compound, space group, case, functional, remark, result
MgCdO2, R3m, at 4 GPa, LDA, -, atomic volume 13.3 Å3/atom
hexagonal tungsten tantalum nitride (W4TaN5), P-6m2, -, PBEsol, -, formation enthalpy -0.48 eV atom⁻¹
NiSi2P3, Imm2, +3% uniaxial strain along [100], PBEsol, doubtful, strain energy per atom 5.992 meV/atom
trigonal rubidium tin antimonide (RbSnSb), P3m1, -, TM, -, m_h* (harmonic average over directions) 0.219 m0
orthorhombic lithium iron fluoride (LiFeF4), Cmmm, -, PBEsol, -, atomic volume 10.9 Å3/atom
trigonal barium indium tungsten oxide (Ba3In2WO9), P-3m1, -, PBEsol, -, calculated energy band gap 2.52 eV
Ti2Rh, I4/mmm, "+1% biaxial strain in the (100) plane, other dimensions held", SCAN+rVV10, -, electronic DOS in a window of about ±0.2 eV centered on the Fermi energy 0.435 states/eV per atom; avg. Fermi velocity v_F 4.212 10⁵ m/s; strain energy per atom 4.283 meV/atom; mean in-plane stress σ_∥ (positive = tensile) 4.159 GPa
rhombohedral KGeAs, R3m, -, r²SCAN50, -, calculated E_g (direct) 3.013 eV